Within SCAN+rVV10, trigonal Ge2 Pt3 Si1 Ti3 (P3m1) is found to have a mean atomic volume of 16.9 Å³/atom.
monoclinic Al2 Cu1 Ti3 (P2/m) was studied in DFT-HSE06, where its density of electronic states g(E) within roughly 0.2 eV on either side of the Fermi level equals 0.635 states/eV per atom.
Cu2ZnIn2Se3S2 (Cm) was studied in DFT-r2SCAN, where its mass density equals 5.264 g/cm^3, its average nearest-neighbor distance ⟨d$_{NN}$⟩ equals 2.381 Å, its unit-cell edge length a equals 20.85 Å, its b-axis lattice constant equals 4.027 Å, its c lattice constant equals 5.645 Å and its conventional unit cell angle β equals 105.7 °.
Within AM05, cubic Ag3 Se4 V1 (P-43m) is found to have a mean atomic volume of 28.0 Å³/atom.